Calculated properties

HfIrAuIn (F-43m) (on the lattice of HfIrCuIn) was studied in HSE12s+SOC, where its electronic DOS in a window of about ±0.2 eV centered on the Fermi energy equals 0.411 states/eV per atom and its average Fermi velocity equals 6.268 10⁵ m/s.